Calculated properties

We ran r2SCAN+rVV10 on K6AuBr5 (space group C2/m, monoclinic) and found that its E_above_hull is 25 meV atom⁻¹, its atomisation energy per atom is 3.07 eV atom⁻¹, its ρ is 3.28 g/cc and its formation energy per atom including spin-orbit coupling is -1.655 eV atom⁻¹.